Computed values

| crystal | space group | method | remark | formation energy referenced to the P$\bar{6}$2m phases of K$_3$B$_2$Ta$_3$O$_{12}$ and Rb$_3$B$_2$Ta$_3$O$_{12}$ [meV atom⁻¹] |
|---|---|---|---|---|
| RbK2B2Ta3O12 | Amm2 | HSEsol | doubtful: it includes the strain energy of another functional's geometry | 0.315 |